Cd2Zn3S2Se3 (Imm2) / DFT (PBEsol) / transverse wave speed cT in a polycrystalline solid 2.107 km s⁻¹ / θD from elastic constants 247.1 K
Ag5Sr (P6/mmm), using the SrMg5 cell parameters / HSE06 hybrid DFT / lowest optical-branch frequency at the BZ center (negative for an imaginary mode) 31.30 cm^-1
CuGe2Te3 (Imm2) / r2SCAN meta-GGA / bulk modulus 47 GPa
BaCu2Bi2 (P4/nmm) / r2SCAN meta-GGA / calculated band gap 0.00 eV
Al4NbTa (F-43m) / DFT (PBEsol) (remark: without LO-TO splitting) / highest Γ-point phonon frequency 575 cm^-1
CuAg3 (Pmm2) / HSE06 hybrid DFT / ΔEf 0.07 eV per atom
carborundum (P4_2/mnm), -2% uniaxial deformation along [100] / GW (G₀W₀@r2SCAN) / calculated band gap 3.12 eV [observed: unstrained SiC (6H): band gap 3.0 eV (indirect, approximate)]
V2AlGa3Fe6 (Immm) / PBEsol+DMFT / largest screened d-shell local moment in the paramagnetic phase 0.387 μ_B / maximum instantaneous local moment of a d shell 1.742 μ_B / quasiparticle mass renormalisation 1.485